First-principles data

Task: estimate the DFT-r2SCAN result for an In atom (with a share of the trapped electrons; neighbours O at 2.12, 2.14 and 2.34 Å; nearest metal Zn at 2.82 Å; 1.46 Å from the defect) at an O vacancy (charge 0; the missing O was bonded to 2 In and 2 Zn; nearest metals In at 1.5 Å, Zn at 2.3 Å, In at 2.3 Å, Zn at 3.3 Å and Ga at 3.4 Å) in amorphous InGaZnO4 of low density (5.24 g/cm³) (remark: a learned potential made the glass).
Answer: excess s-electron population in the atomic sphere over that of the same atom in the absence of the defect 0.23